Formula	Space group	System	Method	Result
Ti4MoWAl6	C2/m	+0.8% uniaxial strain along [010]	GGA-PBEsol	electronic density of states near the Fermi level (within about 0.4 eV) 0.602 states/eV per atom; energy relative to the unstrained structure 0.356 meV/atom; σ (uniaxial, tension positive) 1.257 GPa
CoGe2	Fm-3m	-	DFT-LDA	electronic density of states near the Fermi level (within about 0.4 eV) 0.502 states/eV per atom; highest Γ-point phonon frequency of the simulation cell 247.9 cm^-1